According to r²SCAN+rVV10, SiH2Cl2 adsorbed on chlorinated α-Al2O3(0001), with 5.1 terminal Cl and 5.1 bridging OH per nm² (coverage 0.73 per nm², intact) has a net Bader charge on the adsorbate of 0.00 e and a vacuum level shift on adsorption of -0.20 eV.